Calculated properties

CsCuZrSe3 (space group Cmcm, #63) by r²SCAN, of the electrons alone, at long wavelengths -> index of refraction (n) 2.917, double refraction 1.046
Ca24Ru5VO36 (space group P-3, #147) by HSE06, on the structure from r²SCAN, of the electrons alone, at long wavelengths -> index of refraction (n) 2.046, double refraction 0.053
LaY3O6 (space group Ia-3) by HSE06, of the electrons alone, at long wavelengths -> index of refraction (n) 1.901, double refraction 0.000
Ba3La4O9 (space group R3, #146) by HSE06, of the electrons alone, at long wavelengths -> index of refraction (n) 1.930, double refraction 0.011
YTa7O19 (space group P-6c2, #188) by r²SCAN, of the electrons alone, at long wavelengths -> index of refraction (n) 2.249, double refraction 0.061
Sr2HfS4 (space group Pbam) by r²SCAN, of the electrons alone, at long wavelengths -> index of refraction (n) 2.321, double refraction 0.199
RbY(SeO4)2 (space group I-4, #82) by r²SCAN, of the electrons alone, at long wavelengths -> index of refraction (n) 1.796, double refraction 0.027
Ho2Ti2O7 pyrochlore by PBE0, of the electrons alone, at long wavelengths -> index of refraction (n) 2.207, double refraction 0.000
ZrSnO3 (space group R-3, #148) by HSE06+D3, of the electrons alone, at long wavelengths -> index of refraction (n) 2.117, double refraction 0.159
CaTeO4 (space group Pbcn, #60) by r²SCAN, of the electrons alone, at long wavelengths -> index of refraction (n) 1.803, double refraction 0.141
MnSc2O4 (space group Fd-3m, #227) by HSE06, on the structure from r²SCAN+U, of the electrons alone, at long wavelengths -> index of refraction (n) 1.958, double refraction 0.000
rutile SnO2 by r²SCAN, of the electrons alone, at long wavelengths -> index of refraction (n) 2.029, double refraction 0.086 [measured: refractive index 2 (at 589 nm), size of the birefringence 0.1 (cassiterite, single crystal, natural gem)]
Zn4Te3Se (space group P-43m, #215) by r²SCAN, of the electrons alone, at long wavelengths -> index of refraction (n) 2.742, double refraction 0.000
MgTiN2 (space group R-3m, #166) by PBEsol, of the electrons alone, at long wavelengths -> index of refraction (n) 3.408, double refraction 0.882
SrAl2O4 (space group P2_1/c, #14) by r²SCAN, of the electrons alone, at long wavelengths -> index of refraction (n) 1.665, double refraction 0.021 [measured: SrAl2O4 (P21): refractive index 1.663 (at 589 nm, greatest principal value)]
Sm2Ti2O7 (space group Fd-3m) by PBEsol, of the electrons alone, at long wavelengths -> index of refraction (n) 2.468, double refraction 0.000
Gd2ZrO5 (space group Cmcm, #63) by HSE06, of the electrons alone, at long wavelengths -> index of refraction (n) 1.886, double refraction 0.046
Sr2Cu2ZrS5 (space group C2/m) by r²SCAN, of the electrons alone, at long wavelengths -> index of refraction (n) 2.798, double refraction 0.450
orthorhombic perovskite CaZrO3 by r²SCAN0, of the electrons alone, at long wavelengths -> index of refraction (n) 1.954, double refraction 0.014 [measured: refractive index 2.06 (orthorhombic perovskite, at 589 nm, greatest principal value)]
Sr4Ti3O10 (space group I4/mmm) by r²SCAN, of the electrons alone, at long wavelengths -> index of refraction (n) 2.257, double refraction 0.038
Gd2S3-type Y2O3 (space group Pnma, #62) by r²SCAN, of the electrons alone, at long wavelengths -> index of refraction (n) 2.096, double refraction 0.059 [measured: Y2O3 (Ia-3): refractive index 1.915 (at 589 nm, 6-coordinate polymorph)]
Ba5Sc6O14 (space group Cmc2_1, #36) by r²SCAN, of the electrons alone, at long wavelengths -> index of refraction (n) 1.853, double refraction 0.014
RbYO2 (space group R-3m, #166) by r²SCAN, of the electrons alone, at long wavelengths -> index of refraction (n) 1.856, double refraction 0.097
Mg4Te3S (space group Pmm2, #25) by r²SCAN, of the electrons alone, at long wavelengths -> index of refraction (n) 2.187, double refraction 0.003